According to PBEsol, the (001) surface of Co2C (#58) (4.3 Å film) has a calculated bandgap energy of 0.00 eV. According to MS2, ordered Ga0.75Al0.25P0.75As0.25 (#6) has a calculated bandgap energy of 1.63 eV. At the HSE06 level, the (101) surface of Cu4Ni2Ca (#139) (11.3 Å film) shows a calculated bandgap energy of 0.00 eV. At the PBEsol level, a (001) film of BaSnCuSe3 (about 9 Å thick (on the ordered crystal's own axes)) shows a calculated bandgap energy of 0.00 eV. At the HSE06 level, EuHBr (#129) shows a calculated bandgap energy of 2.03 eV. According to HISS, the (100) surface of CoIn2 (Fddd) (3.9 Å film) has a calculated bandgap energy of 0.00 eV. According to HSE03, the (10-10) surface of Ni3Sr2 (#164) (3.5 Å film) has a calculated bandgap energy of 0.00 eV. According to HISS, the (110) surface of MoTa2N3 (#26) (8.2 Å film) has a calculated bandgap energy of 0.00 eV. At the HSE06 level, the (010) surface of Sn2Au3Sb (#15) (8.5 Å film) shows a calculated bandgap energy of 0.00 eV. According to LDA, NiMg2Te3 (#182) (remark: not the ground state; doubtful) has a calculated bandgap energy of 0.00 eV. At the HSE06 level, ordered Si1.5Ge0.5C (#31) shows a calculated bandgap energy of 0.00 eV. At the LDA level, ordered TaTe0.75S1.25 (#6) shows a calculated bandgap energy of 0.00 eV. At the HISS level, a thin (100)-oriented layer of Ga2Ni2Ca (about 8 Å thick, with Li for the outermost Ca) shows a calculated bandgap energy of 0.00 eV. According to HSE06, a thin (110)-oriented layer of RhNb4Ta3 (about 9 Å thick, with V for the outermost Nb) has a calculated bandgap energy of 0.00 eV. According to HSE06, the (10-10) surface of BaNi3 (R-3m) (11.7 Å film) has a calculated bandgap energy of 0.00 eV. According to v2-sregTM, GaPt2Mg4Si (#187) has a calculated bandgap energy of 0.00 eV. According to HSEsol, the (100) surface of AgAuMn (#107) (8.3 Å film) has a calculated bandgap energy of 0.00 eV. According to LDA, Co4Rh3 (#166) has a calculated bandgap energy of 0.00 eV. At the HSE06 level, Cu3In (Immm) shows a calculated bandgap energy of 0.00 eV. At the HSE06 level, the (110) surface of InFeHf2 (#123) (10.7 Å film) shows a calculated bandgap energy of 0.00 eV. According to HSE12s, the (110) surface of AgMgP (#216) (4.3 Å film) has a calculated bandgap energy of 1.12 eV. According to PBEsol, the (100) surface of IrRuBaGe2 (#119) (8.5 Å film) has a calculated bandgap energy of 0.00 eV. At the HSE06 level, the (100) surface of Rh9Sc2La (#12) (8.4 Å film) shows a calculated bandgap energy of 0.00 eV. At the MN15 level, Mg3Zn4CdS2Se2Te4 (P1) shows a calculated bandgap energy of 3.47 eV.